We ran DFT (r2SCAN) on the amorphous form of Ni50Zr50 (non-spin-polarized, neighbour cutoff = sum of covalent radii + 0.45 Å) (remark: a learned potential made the glass) and found that its average number of Ni neighbors around Ni is 2.97, its average CN of Zr around Ni is 7.09, its average CN of Ni around Zr is 7.09 and its average number of Zr neighbors around Zr is 8.08.